{"formula": "Zn₂Rh₄TiMg", "sg": "P4/mmm", "case": "P4/mmm atomic arrangement with 33% mixed pairs", "xc": "HSE06", "remark": "doubtful: it includes the strain energy of another functional's geometry", "energy relative to the P4/mmm order with 100% unlike pairs [meV/atom]": 11.55}